DFT results

1. KSr2YPtZn3 [P-3m1, #164]: r²SCAN+rVV10 elongation of the equilibrium shape 1, share of the equilibrium shape on its main form of face 68 %, mean surface energy of the equilibrium shape 0.35 J/m²
2. Ga2SbP [I-42d]: r²SCAN+rVV10 elongation of the equilibrium shape 1.04, flatness of the equilibrium shape 1, share of the equilibrium shape on its main form of face 54 %, mean surface energy of the equilibrium shape 0.84 J/m², formation energy of a 5 nm particle -0.166 eV per atom, sphericity of the equilibrium shape 0.94
3. Ba2Mg4Cu6Si3 [R-3m]: r2SCAN (remark: the magnetic order is undecided) largest atomic moment 0.04 μB, magnetisation 0.02 T, size of the spin polarisation at Fermi level 22 %
4. Ti2VN3 (titanium vanadium nitride) [Pnma, #62], (1 0 2) facet: r2SCAN work function 3.04 eV